Computed values

crystal  space group  theory  volume [Å3/atom]
tetragonal Pa3YN4  P4/nmm, No. 129  DFT (r2SCAN)  15.0
triclinic Hg10GdLiSe4S8  P1, No. 1  r²SCAN+rVV10  25.7